Simulation summary

Task: estimate the rev-vdW-DF2 result for F on Se's site in free-standing monolayer GeSe (puckered) (remark: not checked against measurements).
Answer: E^f[D^0] with F2 gas and solid Se as reservoirs -1.25 eV

Q: What does r²SCAN+rVV10 give for an adsorbed F atom on free-standing monolayer 2H-WSe2 under 2% biaxial compressive strain (remark: not checked against measurements)?
A: The neutral defect formation energy referenced to F2 gas is -0.66 eV.

Task: estimate the DFT-HSE06 result for gold ad-atom on a free-standing BiOCl sheet one layer thick (remark: depends on the cell's size; the same atoms are lower as another defect; not checked against measurements).
Answer: E_f(q = 0), μ_Au = μ(fcc Au) 2.67 eV

Task: estimate the r²SCAN+rVV10 result for S on As's site in free-standing monolayer arsenene (buckled honeycomb) (remark: not checked against measurements).
Answer: formation energy of the neutral defect with α-S and solid As as references 0.67 eV and E_f^0 with μ_As set by the monolayer and the remaining μi by the elemental phases 0.77 eV

Q: What does r²SCAN+rVV10 give for substrate-free 1L 1T-ZrSe2 containing an intralayer H interstitial (remark: depends on the cell's size; the same atoms are lower as another defect; not checked against measurements)?
A: The neutral defect formation energy referenced to H2 gas is 1.37 eV.

Task: estimate the DFT-HSE06 result for an adsorbed F atom on free-standing monolayer 2H-WS2 under 2% biaxial compressive strain (remark: not checked against measurements).
Answer: neutral defect formation energy referenced to F2 gas -0.16 eV

Task: estimate the rev-vdW-DF2 result for Sn on B's site beside O on N's site in free-standing monolayer h-BN (remark: depends on the cell's size; a lower bound, as the guest's own compounds aren't counted; not checked against measurements).
Answer: formation energy of the neutral defect in the B-rich limit, μ_Sn from α-Sn, μ_O from O2 gas -0.54 eV and formation energy of the neutral defect in the N-rich limit, μ_Sn from α-Sn, μ_O from O2 gas -0.54 eV

Q: What does rev-vdW-DF2 give for 2H-MoTe2 (monolayer, free-standing), defect: CH3_Te (remark: the same atoms are lower as another defect; not checked against measurements)?
A: The formation energy when neutral (from graphite, H2 gas and solid Te) is 2.15 eV.

Q: What does DFT-HSE06 give for free-standing puckered SnS ML with Al at one Sn site (remark: not checked against measurements)?
A: The E_f(q=0) relative to fcc Al and α-Sn is -0.48 eV.

Task: estimate the rev-vdW-DF2 result for Ru substitution at Mo paired with a neighbouring H adatom, free-standing 2D 2H-MoS2 (remark: a lower bound, as the guest's own compounds aren't counted; not checked against measurements).
Answer: E_f(q = 0) (Mo-rich, Ru from hcp Ru, H from H2 gas) 3.23 eV and E_f(q = 0) (S-rich, Ru from hcp Ru, H from H2 gas) 0.55 eV